DFT results

## CsRbLi2Te2 (#99)
vdW-DF-cx results
mean atomic volume: 33 Å³ per atom

## Ti4CN (I-4m2)
r²SCAN+SOC results
mean atomic volume: 13 Å³ per atom